transition-state theory on optB88-vdW//r2SCAN+rVV10 predicts that the reaction O-H* + Ru(EtCp)2 → O-Ru(EtCp)* + EtCpH (Ru(EtCp)2 = bis(ethylcyclopentadienyl)ruthenium) at a full inhibitor layer of 2,2,6,6-tetramethyl-3,5-heptanedione (enol) (bound by Hthd + OH* → C11H19O2* + H2O; 1.4 per nm²), less one molecule per cell, on a-SiO2 with a surface OH coverage of 4.1 per nm² (1.45 nm² cell, gas at 10 Pa) (remark: not checked against measurements; one patch of a glass that a learned potential made; the product can fall back, so it assumes a further step that takes 1 s; the slab has a lower form; with estimated vibrations) has a log10 of net reaction events per site per second at 150 °C, disregarding competing reactions of -5.7, a log10 of net reaction events per site per second at 250 °C, disregarding competing reactions of -6.6 and a log10 of net reaction events per site per second at 350 °C, disregarding competing reactions of -7.8.

transition-state theory on rev-vdW-DF2//r2SCAN+rVV10 predicts that the reaction N-H* + MoO2Cl2 → N-MoO2Cl* + HCl at a full inhibitor layer of pinacolborane (bound by HBpin + H* → BC6H12O2* + H2; 1.7 per nm²) on amorphous Si3N4 with 4.3 NH2 and 4.3 NH per nm² (1.16 nm² cell, gas at 10 Pa) (remark: not checked against measurements; an unconfirmed saddle; its edge-sharing tetrahedra may be unusually reactive; one patch of a glass that a learned potential made; the slab has a lower form; with estimated vibrations) has a log10 of net reaction events per site per second at 250 °C, disregarding competing reactions of -5.4, a log10 of net reaction events per site per second at 400 °C, disregarding competing reactions of -4.5 and a log10 of net reaction events per site per second at 550 °C, disregarding competing reactions of -3.9.